First-principles data

With hybrid DFT (HSE06), we obtain for IrOsGeP₃ [Pm] a calculated least direct gap of 1.00 eV, a density of 10.04 g/cm³ and an energy above competing phases of 63 meV/atom.
Calculations on TaAsO₅ [P-1] with DFT (r2SCAN) yield a formation energy of -2.11 eV/atom.
With PBEsol, with the gap widened to HSE06's, we obtain for TlAgI₂ (thallium silver iodide) [I4/mcm] (carriers: electrons) an electronic permittivity with the gap widened to HSE06's of 6.2 and a static permittivity with the gap widened to HSE06's of 23.5.
With hybrid DFT (HSE06), we obtain for NaCoPtO₄ (sodium cobalt platinum oxide) [P4₁22] a calculated band gap of 3.69 eV.